Simulation summary

Calculations on an O atom (bonded to 3 In; to 3 In and 1 Zn without the defect; 2.25 Å from the defect) at an O vacancy (charge +2; the missing O was bonded to 2 In, 1 Ga and 1 Zn; nearest metals Ga at 2.1 Å, In at 2.4 Å, Zn at 2.6 Å, In at 2.8 Å and Zn at 3.2 Å) in InGaZnO<sub>4</sub> in the amorphous phase with r²SCAN (remark: such values missed their lab check; a learned potential made the glass; includes a lasting rearrangement of the glass) yield an oxygen-17 quadrupolar coupling C_Q of 3.93 MHz and an asymmetry parameter of the nuclear quadrupole interaction of 0.54.